{"compound": "Sc4In3N7", "space_group": "R3", "system": "lutetium substituting for scandium (site 1 of 2), dopant: Lu, 6.25%", "method": "DFT-HSE06", "lattice constant a [Å]": 8.542, "lattice constant c [Å]": 7.912, "mean distance from the doped site to its 6 nearest neighbours [Å]": 2.311, "change in volume per atom [%]": 0.678}
{"compound": "In5AlP5Sb", "space_group": "P3m1", "system": "silicon substituting for phosphorus (site 2 of 5), 1 in every 15 substituted", "method": "DFT-r2SCAN", "lattice constant a [Å]": 4.188, "lattice constant c [Å]": 20.78, "mean distance from the doped site to its 4 nearest neighbours [Å]": 2.521, "change in volume per atom [%]": 0.042}
{"compound": "CaHf2Ir2", "space_group": "I4/mmm", "method": "DFT-r2SCAN", "lattice constant a [Å]": 4.442, "lattice constant c [Å]": 11.12, "density [g/cm³]": 11.83, "mean distance to the nearest neighbour [Å]": 2.783, "shortest distance between two atoms [Å]": 2.586}
{"compound": "Ba2RuAlO6", "space_group": "R-3m", "method": "DFT-r2SCAN", "remark": "not the ground state", "lattice constant a [Å]": 5.690, "lattice constant c [Å]": 27.96}
{"compound": "La2Pd2O5", "space_group": "P42/m", "system": "In substituting for Pd, 1 in 8", "method": "DFT-HSE06", "lattice constant a [Å]": 6.715, "lattice constant c [Å]": 5.669, "mean distance from the doped site to its 4 nearest neighbours [Å]": 2.119, "change in volume per atom [%]": 1.725}
{"compound": "Zr2TiMoC4", "space_group": "P-1", "method": "DFT-r2SCAN", "lattice constant a [Å]": 3.196, "lattice constant b [Å]": 5.532, "lattice constant c [Å]": 5.535}
{"compound": "Ta2VO6", "space_group": "P42/mnm", "system": "fluorine substituting for oxygen (site 2 of 2), 1 in every 24 substituted", "method": "DFT-HSE06", "remark": "not the ground state", "lattice constant a [Å]": 4.786, "lattice constant c [Å]": 9.138, "mean distance from the doped site to its 3 nearest neighbours [Å]": 2.195, "change in volume per atom [%]": 0.420}
{"compound": "Nb3Rh", "space_group": "Pm-3n", "system": "lithium substituting for rhodium, 1 in every 8 substituted", "method": "DFT-r2SCAN", "lattice constant a [Å]": 5.148, "mean distance from the doped site to its 12 nearest neighbours [Å]": 2.885, "change in volume per atom [%]": -0.038}
{"compound": "skippenite (Bi2Se2Te)", "space_group": "R-3m", "system": "silver substituting for bismuth, 1 in every 14 substituted", "method": "r2SCAN+D3(BJ)", "lattice constant a [Å]": 4.213, "lattice constant c [Å]": 29.37, "mean distance from the doped site to its 6 nearest neighbours [Å]": 2.924, "change in volume per atom [%]": -2.973}
{"compound": "FeCo3", "space_group": "P-3m1", "system": "ruthenium substituting for iron, dopant: Ru, 12.5%", "method": "DFT-PBEsol", "lattice constant a [Å]": 2.460, "lattice constant c [Å]": 15.76, "mean distance from the doped site to its 12 nearest neighbours [Å]": 2.450, "change in volume per atom [%]": 1.154}
{"compound": "KNaSmNbO5", "space_group": "P4/nmm", "method": "DFT-PBEsol", "lattice constant a [Å]": 5.646, "lattice constant c [Å]": 8.240}
{"compound": "ordered Ta0.5Nb0.5P", "space_group": "C2", "system": "titanium substituting for niobium (site 1 of 2), dopant: Ti, 11.1%", "method": "DFT-r2SCAN", "lattice constant a [Å]": 4.706, "lattice constant b [Å]": 11.43, "lattice constant c [Å]": 7.435, "mean distance from the doped site to its 6 nearest neighbours [Å]": 2.520, "change in volume per atom [%]": -0.147}